DFT-HSE06 gives a Zr atom occupying a Sr lattice site in cubic SrTiO$_3$ (No. 221) (remark: further charges may be stable; The perfect crystal gains by a distortion that a defect or a carrier set off in another calculation, so it is probably unstable at 0 K, and these numbers are for the undistorted form) an E(+1/+2) - E$_{VBM}$ of 3.34 eV, an E$_{CBM}$ - E(+1/+2) of 0.00 eV, an E(0/+1) - E$_{VBM}$ of 3.34 eV and an E$_{CBM}$ - E(0/+1) of 0.00 eV.

DFT-r2SCAN predicts that the (10-1) surface of TmP$_5$ (No. 11) (P termination above TmP$_2$) has a surface relaxation Δz of the outer P atoms (relative to the slab center, outward positive) of 0.22 Å.

PBE0 predicts that a Si atom occupying a Ga lattice site adjacent to a Si atom occupying a Ga lattice site in InGaZnO$_4$ (No. 10) (an ordered alloy) has a binding energy of the complex (positive means attraction) for (Si$_{Ga}$-Si$_{Ga}$)$^{+2}$ from Si$_{Ga}^{+1}$ + Si$_{Ga}^{+1}$ of 0.09 eV.

DFT-HSE06 gives the (001) surface of Ba$_2$CuF$_6$ (No. 64) (half a plane of F termination above F, from the bulk band edges) a VBM depth below vacuum of 7.91 eV.